Compound	Symmetry	Functional	Result
Li$_{2}$AsHS$_{4}$	Pmn2$_{1}$, orthorhombic	r²SCAN with spin–orbit coupling	hole-band spin splitting 0.00 meV; spin-splitting energy ΔE (CB) 0.00 meV
HgGaAlS$_{4}$	I$\bar{4}$, tetragonal	r²SCAN with spin–orbit coupling	hole-band spin splitting 0.00 meV; coefficient α of the SOC-induced valence-band spin splitting 0.15 eV Å; spin-splitting energy ΔE (CB) 0.00 meV; conduction-band spin-splitting coefficient α 0.05 eV Å
Bi$_{3}$AlTe$_{6}$	Cmc2$_{1}$, orthorhombic	r²SCAN with spin–orbit coupling	hole-band spin splitting 69 meV; coefficient α of the SOC-induced valence-band spin splitting 1.0 eV Å; spin-splitting energy ΔE (CB) 79 meV; conduction-band spin-splitting coefficient α 1.2 eV Å
KLi2AcBi2	P-3m1	r²SCAN with spin–orbit coupling	hole-band spin splitting 0.00 meV; coefficient α of the SOC-induced valence-band spin splitting 0.00 eV Å; spin-splitting energy ΔE (CB) 0.00 meV; conduction-band spin-splitting coefficient α 0.00 eV Å
Sr$_{7}$HfN$_{6}$	Pbcn, orthorhombic	r²SCAN with spin–orbit coupling	hole-band spin splitting 0.00 meV; coefficient α of the SOC-induced valence-band spin splitting 0.00 eV Å; spin-splitting energy ΔE (CB) 0.00 meV; conduction-band spin-splitting coefficient α 0.00 eV Å
Cs$_{2}$NaIrF$_{6}$	R$\bar{3}$m, rhombohedral	r²SCAN with spin–orbit coupling	hole-band spin splitting 0.00 meV; coefficient α of the SOC-induced valence-band spin splitting 0.00 eV Å; spin-splitting energy ΔE (CB) 0.00 meV; conduction-band spin-splitting coefficient α 0.00 eV Å
NaSnICl$_{2}$	P2$_{1}$/m, monoclinic	r²SCAN with spin–orbit coupling	hole-band spin splitting 0.00 meV; coefficient α of the SOC-induced valence-band spin splitting 0.00 eV Å; spin-splitting energy ΔE (CB) 0.00 meV; conduction-band spin-splitting coefficient α 0.00 eV Å
molybdenum(IV) sulfide	P$\bar{6}$m2, hexagonal	r²SCAN with spin–orbit coupling	hole-band spin splitting 0.00 meV; spin-splitting energy ΔE (CB) 3 meV
C$_{22}$H$_{10}$N$_{8}$PtS$_{8}$	P$\bar{1}$, triclinic	r²SCAN with spin–orbit coupling	hole-band spin splitting 0.00 meV; coefficient α of the SOC-induced valence-band spin splitting 0.00 eV Å; spin-splitting energy ΔE (CB) 0.00 meV; conduction-band spin-splitting coefficient α 0.00 eV Å
C$_{11}$H$_{13}$ClN$_{2}$O$_{5}$S	P$\bar{1}$, triclinic	r²SCAN with spin–orbit coupling	hole-band spin splitting 0.00 meV; coefficient α of the SOC-induced valence-band spin splitting 0.00 eV Å; spin-splitting energy ΔE (CB) 0.00 meV; conduction-band spin-splitting coefficient α 0.00 eV Å
LaThN$_{2}$I	P2$_{1}$/m, monoclinic	r²SCAN with spin–orbit coupling	hole-band spin splitting 0.00 meV; coefficient α of the SOC-induced valence-band spin splitting 0.00 eV Å; spin-splitting energy ΔE (CB) 0.00 meV; conduction-band spin-splitting coefficient α 0.00 eV Å
KCe$_{2}$CuS$_{5}$	I4/mcm, tetragonal	r²SCAN with spin–orbit coupling	hole-band spin splitting 0.00 meV; coefficient α of the SOC-induced valence-band spin splitting 0.00 eV Å; spin-splitting energy ΔE (CB) 0.00 meV; conduction-band spin-splitting coefficient α 0.00 eV Å